pristine (100) surface of TiN, reaction C5HF6O2* + H2 → Hhfac + H* at a full inhibitor layer of hexafluoroacetylacetone (enol) (bound by Hhfac → C5HO2F6* + ½ H2; 2.8 per nm²), lateral cell area: 1.78 nm² by RPBE//r²SCAN+rVV10 (remark: r2SCAN+rVV10 missed its lab check on layers' densities and losses; a higher saddle may lie on the way; an unconfirmed saddle; its electronic state is in doubt) -> ΔE‡ (from the adsorbed state) 1.46 eV, transition-state energy relative to the separated reactants 1.62 eV
amorphous HfO2 with 6.7 OH per nm², reaction MoOCl4 → MoOCl3* + Cl*, 1.19 nm² cell by ωB97M-V//r²SCAN+rVV10 (remark: r2SCAN+rVV10 missed its lab check on barriers; a lower path may exist; a proton moves first, over the path's highest saddle; includes a rearrangement of the surface; one patch of a glass that a learned potential made; other bonds change too) -> ΔE‡ (from the adsorbed state) 0.40 eV